Simulation summary

- 3C-SiC, Mg_i, net charge +2 per defect, number density 1 x 10^20/cm^3, scattering by free charge carriers excluded: PBEsol (partly with r2SCAN force constants) + T-matrix and Boltzmann transport (remark: the same calculation in r2SCAN missed its lab check on dopants that give free carriers; the defect's scattering is probably a little low; may not be converged in the phonon mesh) lattice thermal conductivity at 300 K (with only the defect's force-constant change, as if it had no mass) 286 W/(m K)
- w-AlN, B_N, 1E20 defects/cm3 of charge +4, B shifted off its lattice site (interstitial-like, adjacent vacancy), no phonon scattering by carriers, direction-averaged: PBEsol (partly with r2SCAN force constants) + T-matrix and Boltzmann transport (remark: the same calculation in r2SCAN missed its lab check on dopants that give free carriers) lattice thermal conductivity at 300 K (with only the defect's mass change) 310 W/(m K)
- Ga1 In1 O4 Zn1 (No. 160), Zr_In, modeled as ordered, 1 x 10^20 defects per cm^3 of charge +1, ignoring phonon scattering by free carriers, mean over all directions: PBEsol (partly with r2SCAN force constants) + T-matrix and Boltzmann transport (remark: the same calculation in r2SCAN missed its lab check on dopants that give free carriers; the defect's scattering is probably a little low; the change in the bonds probably reaches beyond the atoms calculated; the real, disordered material conducts heat much less well) lattice thermal conductivity at 300 K (with only the defect's force-constant change) 22.2 W/(m K)
- corundum (Al2O3), Hf_Al, uncharged, 1 unpaired spin per defect, 1×10^20 defects per cm³, mean over directions: r2SCAN + T-matrix and Boltzmann transport (remark: this method missed its lab check; leaves out scattering by the defect's spin or reorientation; may not be converged in the phonon mesh) lattice thermal conductivity at 300 K (with only the defect's mass change) 28.0 W/(m K), lattice thermal conductivity at 300 K (with only the defect's force-constant change) 35.4 W/(m K)
- β-Ga2O3 (No. 12), C_Ga, tetrahedrally coordinated Ga site, q = +1, C displaced from the site after relaxation, defect density 1e20 cm⁻³, without free-carrier scattering, orientation-averaged: PBEsol (partly with r2SCAN force constants) + T-matrix and Boltzmann transport (remark: the same calculation in r2SCAN missed its lab check on dopants that give free carriers; the defect's scattering is probably a little low) lattice thermal conductivity at 300 K (free paths limited by boundaries to 20 nm) 4.90 W/(m K), lattice thermal conductivity at 300 K (free paths limited by boundaries to 100 nm) 7.61 W/(m K), lattice thermal conductivity at 300 K (free paths limited by boundaries to 1000 nm) 11.4 W/(m K)
- wurtzite GaN (No. 186), F_N, +2 charge state, 1 × 10²⁰ defects per cm³, excluding scattering by free carriers, isotropic average: PBEsol (partly with r2SCAN force constants) + T-matrix and Boltzmann transport (remark: the same calculation in r2SCAN missed its lab check on dopants that give free carriers; the defect's scattering is probably a little low) lattice thermal conductivity at 300 K (with only the defect's force-constant change) 115 W/(m K)